Compound; Space group; Functional; Mean separation ⟨d⟩ between germanium and its 10 closest neighbors [Å]
ordered WSi₁.₇₅Ge₀.₂₅; No. 44; DFT (r2SCAN); 2.647